HSE06 (relaxed in HSE06) predicts that an interstitial H2 molecule in amorphous InGaZnO4 of low density (4.75 g/cm³) (remark: a learned potential made the glass; not checked against measurements) has a standard deviation across sites next to voids of the minimum single-hop activation energy for H2 → M–H + OH (q = 0) of 0.09 eV.
transition-state theory on rev-vdW-DF2//r2SCAN+rVV10 gives Mo(CO)6 adsorbed on a full inhibitor layer of 2,2,6,6-tetramethyl-3,5-heptanedione (enol) (bound by Hthd + OH* → C11H19O2* + H2O; 1.4 per nm²), less one molecule per cell, on a-SiO2 with an OH site density of 4.1 sites/nm² (cell footprint 1.45 nm²) (remark: not checked against measurements; one patch of a glass that a learned potential made; the slab has a lower form; with estimated vibrations) an Arrhenius activation energy of molecular desorption at 250 °C of 0.58 eV, a log10(k_des/s⁻¹) for molecular desorption at 150 °C of 9.4, a log10(k_des/s⁻¹) for molecular desorption at 250 °C of 10.8 and a log10(k_des/s⁻¹) for molecular desorption at 350 °C of 11.7.